Computed values

Task: estimate the r2SCAN+rVV10 result for Mn4CrTe8 [C2/m].
Answer: elastic constant C11 56.7 GPa, elastic constant C12 32.4 GPa, elastic constant C13 31.9 GPa, elastic constant C22 83.4 GPa, elastic constant C23 29.3 GPa and elastic constant C33 79.1 GPa